DFT results

According to r2SCAN+SOC, Ag replacing Au (AgAu) (14-fold site) in Ca3ScAu4 (P4/mmm, No. 123) (1 in 16) has a density of states within about 0.4 eV of the Fermi level of 0.535 states/eV per atom. At the DFT (r2SCAN) level, Se substituting for O in Ra2YOsO6 (Fm-3m) (1 in 18) (remark: not the ground state) shows a mean distance from the doped site to its nearest neighbour of 2.387 Å and a change in volume per atom of 5.411 %. According to DFT (r2SCAN), the (0 1 0) Ca2Pd2Bi surface (C2/c, No. 15) (8.5 Å film) has a density of states within about 0.2 eV of the Fermi level of 0.362 states/eV per atom. According to hybrid DFT (HSE06), the (1 0 1) MnAu4Ag surface (P4/mmm, No. 123) (9.4 Å film) (remark: not the ground state; doubtful: it includes the strain energy of another functional's geometry) has a surface energy of 1.1 J/m2. At the DD-PBE0 level, Sb replacing Se (SbSe) (site 1 of 3) in Ag3PSe4 (Pmn21, No. 31) (1 in 16) shows a calculated widest gap near the Fermi level of 0.728 eV, a calculated gap between filled and empty levels of 0.728 eV, a net spin moment of the cell of 1 μB and a largest spin moment on one atom of 0.257 μB. At the DFT (PBEsol) level, Sr replacing Cs (SrCs) in ordered Cs0.5K0.5PtO2 (Pm, No. 6) (1 in 4) (remark: doubtful: it relaxed to a cell whose proportions differ from the given one's by over 8%) shows a density of states within about 0.4 eV of the Fermi level of 0.522 states/eV per atom. According to DFT (PBEsol), the (10-10) Fe4Co surface (P-3m1, No. 164) (6.3 Å film) (remark: doubtful) has a work function of 4.8 eV. According to DFT (PBEsol), the (0 1 0) FeCr2Se4 surface (C2/m, No. 12) (5.4 Å film) (remark: doubtful) has a net magnetic moment of 0.3 μB/atom.